LDA predicts that CaRb$_{2}$Br$_{2}$I$_{2}$ in #139 has a V/N of 38 Å^3/atom.
DD-RSH-CAM gives PdRb$_{2}$AsP in #11 (+1.2% biaxial strain in the (001) plane) a theoretical band gap of 1.9 eV.
r²SCAN gives Na2InYIBr5 in P1 (on the lattice of Na2InSbIBr5) a theoretical smallest direct gap of 3.463 eV.
r²SCAN predicts that HfLuGe$_{4}$ in #6 (remark: without LO-TO splitting) has a highest-frequency Γ mode without LO–TO splitting of 247 cm-1.
r2SCAN+D4 gives AlGa$_{6}$N$_{7}$ in #160 an electron effective mass of 0.19 m_e.
GGA-PBEsol predicts that MnScRbCl$_{6}$ in #149 has a V/N of 29 Å^3/atom.
r²SCAN gives InNi$_{2}$Mg in #194 a V/N of 15 Å^3/atom.
r²SCAN predicts that CuRhAg$_{4}$ in #97 (on the lattice of Mg4RhCu) has a lowest Γ-point phonon frequency excluding acoustic modes (imaginary reported as negative) of 24.06 cm-1.